r2SCAN+U predicts that Sr2Mn2SnO8 (space group C2/m) has an elastic constant (C11) of 185 GPa, an elastic constant (C12) of 62.3 GPa, an elastic constant (C13) of 102 GPa, an elastic constant (C22) of 208 GPa, an elastic constant (C23) of 98.9 GPa and an elastic constant (C33) of 256 GPa.
r2SCAN+rVV10 gives C18H18Bi2Br6S4 (space group P-1) an elastic constant (C44) of 9.6 GPa, an elastic constant (C55) of 13.3 GPa, an elastic constant (C66) of 8.1 GPa, an elastic constant (C14) of 4.8 GPa, an elastic constant (C15) of -10.2 GPa and an elastic constant (C16) of -4.7 GPa.
r2SCAN meta-GGA gives monoclinic PdPrKO3 (space group C2/m, No. 12) an elastic constant (C46) of 2.7 GPa.
r2SCAN meta-GGA predicts that orthorhombic PdSr3P4 (space group Immm, No. 71) has an elastic constant (C11) of 104 GPa, an elastic constant (C12) of 29.4 GPa, an elastic constant (C13) of 32.7 GPa, an elastic constant (C22) of 127 GPa, an elastic constant (C23) of 48.4 GPa and an elastic constant (C33) of 108 GPa.